HSE06 on r2SCAN geometries run on amorphous Ga-Zn-O with Ga:Zn = 1:2, Ga atom (neighbours O at 1.84, 1.87 and 1.89 Å; nearest metal Zn at 2.57 Å; 2.09 Å from the defect) with the most spin in its sphere at an O vacancy (charge +1; the missing O was bonded to 2 Ga and 1 Zn; nearest metals Zn at 1.4 Å, Ga at 2.1 Å, Ga at 2.5 Å, Ga at 2.7 Å and Ga at 3.3 Å) (remark: a learned potential made the glass; this form is never the stable one in HSE06) finished: net s spin on the atom (in its PAW sphere) = 0.104 electrons, net p spin on the atom (in its PAW sphere) = 0.126 electrons, net d spin on the atom (in its PAW sphere) = 0.008 electrons
a mean-field microkinetic model on r2SCAN+rVV10//rev-vdW-DF2 (worse than guessing on published processes) run on thermal ALD of MoSi2 on Mo/Si-terminated tetragonal MoSi2(110) from MoI4, then Si3H8, doses: 10 Pa for 2 s then 100 Pa for 10 s, with 5 s purges (remark: this model missed its lab check; growth from the precursor alone may be false; some by-products' volatility is assumed) finished: lowest temperature of the ALD window (scanned from 50 to 400 °C) = 400 °C, highest temperature of the ALD window (scanned from 50 to 400 °C) = 400 °C